First-principles data

Calculations on the (101) face of Zn3TiVN5 (P2_1, #4) with r2SCAN yield an ionization potential of 5.21 eV. With r2SCAN, we obtain for the (010) face of ZnMnS2 (Pmc2_1, #26) an ionization potential of 6.08 eV. With r2SCAN+rVV10, we obtain for the (100) surface of Sn3Te2Se (Pnma) an ionization potential of 4.37 eV. With r2SCAN, we obtain for the (110) surface of PoO2 (Pa-3) an ionization potential of 4.99 eV. With r2SCAN+rVV10, we obtain for the (001) face of Ba2SnO2S2 (I4/mmm, #139) an ionization potential of 5.36 eV. With r2SCAN+U, we obtain for the (11-20) surface of SrMgMo3O8 (P63mc) an ionization potential of 5.20 eV. With r2SCAN+rVV10, we obtain for the (102) face of Zn3BeSe4 (I-42m, #121) an ionization potential of 6.04 eV. Calculations on the (100) face of SnGe2Si (I-42d, #122) with r2SCAN yield an ionization potential of 5.02 eV.